r2SCAN+D3(BJ) gives CdGa2As2 (Cmmm) (at 6 GPa) a cell volume per atom of 18.7 Å³/atom.
GGA-PBEsol gives In3PAsSb (Imm2) a bulk elastic modulus of 54 GPa.
GGA-PBE gives Mo2WTa2C5 (P3m1) (+3% biaxial strain in the (0001) plane) a D(E) averaged from about 0.2 eV below to about 0.2 eV above EF of 0.421 states/eV per atom.
GGA-PBE gives ordered W0.25Mo0.75Te2 (Imm2) (remark: doubtful) a harmonic mean of the directional hole effective masses of 1.359 m0.
DFT-LDA gives SnTaPb2O6 (P4/mmm) a D(E) averaged from about 0.2 eV below to about 0.2 eV above EF of 0.289 states/eV per atom.
MACE-MPA-0 (machine-learned potential) gives MgZn4S5 (R3m) (+0.5% biaxial strain in the (0001) plane) a strain-induced change in total energy of 0.435 meV per atom and an average in-plane stress (tensile positive) of 0.664 GPa.
r2SCAN+rVV10 predicts that PbSiCSn (P3m1) has a D(E) averaged from about 0.2 eV below to about 0.2 eV above EF of 0.281 states/eV per atom.
GGA-PBE gives MoFe2Al (Fm-3m) (remark: not the ground state) a D(E) averaged from about 0.2 eV below to about 0.2 eV above EF of 0.898 states/eV per atom, an average Fermi velocity of 1.792 10⁵ m/s, a spin polarisation of the electronic states near the Fermi level of 85.04 %, a Hill-averaged shear modulus GH of 62.11 GPa, a Hill-averaged Young's modulus of 170.7 GPa and a C11 of 258.1 GPa.
PBE0@PBE predicts that a two-dimensional (2D) nanosheet of Bi2Te2S has a calculated band gap of 2.09 eV.
PBE+D3(BJ) predicts that tetradymite-type Bi2Se2Te (-0.8% uniaxial strain along [11-20]) has a mass density of 7.860 g cm⁻³, a mean nearest-neighbour distance of 2.943 Å, a minimum first-shell distance around Bi of 2.874 Å and a longest Bi–X distance (X = first-shell neighbor) of 3.220 Å. As measured, unstrained Bi2Se2Te (skippenite, R-3m) has a density of 7.94 g/cm³ (calculated from X-ray cell).
GGA-PBE gives FePd6In (P4/mmm) (on the lattice of FePd6Au) a D(E) averaged from about 0.2 eV below to about 0.2 eV above EF of 0.711 states/eV per atom, a spin polarisation of the electronic states near the Fermi level of -18.62 % and a maximum local spin moment of 3.354 μB.
PET-OMAD-S (machine-learned potential) gives Ga7Sb4As3 (R3m) (remark: without LO-TO splitting) a highest phonon wavenumber at q = 0 (without LO–TO splitting) of 248 cm^-1.
DFT-LDA gives Ga2Na2Se3Te (P3m1) an E_f of -0.22 eV atom⁻¹.
PET-MAD-S 1.6 (machine-learned potential) predicts that Re2S3Te (Pmn21) (remark: doubtful: it includes the strain energy of another functional's geometry) has an E_f of -0.17 eV atom⁻¹.
PET-OMAD-S+D3(BJ) (machine-learned potential) predicts that SnF4 (I4/mmm) (+1.6% biaxial strain in the (001) plane, other dimensions held) has a strain-induced change in total energy of 5.663 meV per atom and an average in-plane stress (tensile positive) of 4.109 GPa.
GW (G0W0@LDA) predicts that PbSi2C3 (P3m1) has a calculated band gap of 0.91 eV.